| crystal | symmetry | case | functional | remark | result |
|---|---|---|---|---|---|
| perovskite SrHfO3 with 4 Sn for Hf in 8 formula units | - | one quasi-random cell, stress-free, space group P-1, pseudocubic axes a ≤ b ≤ c, single domain at 0 K and fixed strain | GGA-PBEsol | the same calculation in r2SCAN+rVV10 missed its lab check | static relative permittivity εr (lowest principal value) 20.2; middle eigenvalue of the static dielectric tensor 22.0; maximum static dielectric eigenvalue ε_max 23.4 |
| alpha-alumina | R-3c, #167 | complex formed by O-site N and Al-site Hf, charge +1, spin 1/2, about C1 symmetry, nucleus: O with 4 Al at 1.87 to 2.01 Å, 2.73 Å from the atom with the most spin | PBEsol on HSE06 geometries | - | ¹⁷O A_iso -3.08 MHz; uniaxial hyperfine constant b of the oxygen-17 nucleus (A∥ = a + 2b) -4.78 MHz; ¹⁷O CQ 2.02 MHz; Voronoi spin population of the atom 0.028 electrons |
| bulk InN (P63mc) in which carbon occupies 6.25% of the indium positions (impurity density 2.0×10²¹ cm⁻³) | - | periodic neutral dopants, r2SCAN lattice of the undoped material, dopant site symmetry m, SOC not included | HSE06 on r²SCAN geometries | not checked against measurements; the host is distorted throughout the cell; its carriers are neither clearly free nor bound | dopant-induced energy shift of the lowest-lying state split from the valence-band edge -0.114 eV; Bloch spectral weight of the lowest level of the split VBM 15 %; doping-induced shift of the second-lowest VBM-derived level 0.011 eV; weight of the second-lowest split VBM level in the spectral function 43 % |
| thermal ALD of RuAl on Al/Ru-terminated RuAl(110) from RuO4, then AlH(CH3)2 | - | doses: 10 Pa for 2 s then 100 Pa for 10 s, with 5 s purges | a mean-field microkinetic model on rev-vdW-DF2 (worse than guessing on published processes) | this model missed its lab check; saturation is unsure, as dense layers rebuild the surface; no growth of RuAl, with solid Al2O3 favoured; that may be false, as this functional puts deposition too far uphill; a gap in growth may be false, as a full layer can jam in the model | net growth per cycle of aluminum at a deposition temperature of 300 °C 0.00 atoms/nm²; net growth per cycle of ruthenium at a deposition temperature of 300 °C 0.00 atoms/nm² |
| clean Si(100) (p(2×2), buckled dimers) | - | one impact of a neutral 50 eV Kr atom, impact along the surface normal, target point offset 0.1 Å from the highest Si, lateral distances 0.10 Å to top Si and 1.82 Å to subsurface Si (1.4 Å deep), substrate temperature 0 K | PBEsol on r²SCAN geometries | not checked against measurements; the slab is thin for this impact; not converged with the k-mesh; one trajectory, not a mean | lasting energy change of the relaxed slab holding the Kr and whatever left it, at rest, relative to the untouched slab and the free projectile 10.03 eV |
| a-In-Ga-O (cation ratio In:Ga = 1:2) | - | Ga atom (neighbours O at 1.80, 1.83 and 1.85 Å; H at 1.70 Å; nearest metal Ga at 3.03 Å; 1.7 Å from the defect) at an O vacancy holding one H (charge +1; as H on metal; the missing O was bonded to 1 In and 3 Ga; nearest metals Ga at 1.9 Å, Ga at 1.9 Å, Ga at 2.4 Å, In at 2.7 Å and Ga at 3.2 Å) | HSE06 ΔSCF on r²SCAN geometries | not checked against measurements; a learned potential made the glass; without the cell's charged background, about 0.2 eV higher per unit of positive charge | Ga 2p core-level binding energy shift relative to the Ga average in the defect-free film -0.01 eV |
| amorphous In-Ga-Zn oxide (In:Ga:Zn = 10:1:1) | - | O atom (neighbours In at 2.15 Å (which has 5 O), In at 2.23 Å (5 O), In at 2.29 Å (6 O), In at 2.33 Å (5 O)), defect-free, quenched sample 6, 1 eV broadening, energy scale calibrated to ZnO's measured peak | r²SCAN with a full core hole | such values missed their lab check; a learned potential made the glass | X-ray absorption onset E_onset at the O K edge (0.25 Mb criterion) 531.20 eV; intensity-weighted mean energy of the O K-edge absorption (528–548 eV) 537.92 eV; oxygen K-edge absorption peak energy (1st of 2 peaks) 532.7 eV; O K-edge absorption peak energy (2nd of 2 peaks) 537.7 eV |
| paraguanajuatite (bismuth selenide) | - | Se-site C, 6c site, 3-fold coordinated by bismuth, average site–Bi distance 2.85 Å | DD-RSH-CAM | this charge state isn't settled | r_min(C–Se), charge state q = +6 1.83 Å; off-centre displacement of the C atom at charge +6 3.27 Å; r_min(C–Se), charge state q = +5 1.85 Å; off-centre displacement of the C atom at charge +5 2.57 Å; r_min(C–Se), charge state q = +4 1.85 Å; off-centre displacement of the C atom at charge +4 2.58 Å |
| 4H-SiC | P63mc | Ca on Si's site, 4H polytype, charge -1, spin 1/2, on the quasi-cubic site of Si, about Cs symmetry, nucleus: C with 3 Si at 1.84 to 1.86 Å and 1 Ca at 2.23 Å, with the most spin | HSE06 | - | ¹³C isotropic hyperfine parameter a_iso 67.8 MHz; anisotropic ¹³C HFC A_aniso (A∥ = A_iso + 2A_aniso) 58.5 MHz; Voronoi spin population of the atom 0.618 electrons; l = 0 projected spin population in the atom's PAW sphere 0.021 electrons; p contribution to the site's PAW-sphere spin magnetisation 0.331 electrons |
| amorphous InGaZnO4 with 6.9 OH per nm² | - | band of the bend of OH bonded to Ga and In (the highest in wavenumber of 5 such; one mode per cell) at the reacting site after the step O-SiH2(NEt2)* + H2O → O-SiH2(OH)* + HNEt2 (earlier: SiH2(NEt2)2 binds at O-H and loses NEt2 as HNEt2), 1.2 nm² cell | r²SCAN+rVV10 | such values missed their lab check in r2SCAN+rVV10; one small patch, and a learned potential made the glass; the product may have lower forms | vibrational frequency in the harmonic approximation 1100 cm^-1; ν̃_harm with H replaced by ²H 809 cm^-1 |
| gas-phase protonolysis Hf(N(CH3)2)4 + CH3OH → Hf(N(CH3)2)3(CH3O) + HN(CH3)2 | - | - | PW6B95-D3(BJ)//ωB97X-D3(BJ) | the same calculation in ωB97M-V missed its lab check on activation energies | enthalpy barrier at 298 K with respect to the free reactants on the singlet potential energy surface -36.8 kJ mol⁻¹ |
| clean GaN(10-10) slab | - | I atom (bonded to Ga of the surface) of reacted SiH2I2 (split into H2ISi (on Ga and N) and I (on Ga)), 1.01 nm⁻² coverage | r²SCAN ΔSCF on r²SCAN+rVV10 geometries | its lab check passed, but had no case like this; other products may be lower | I 3d5/2 binding energy (referenced to the vacuum level of the adsorbate-free surface, calibrated to one measured line) 624.48 eV |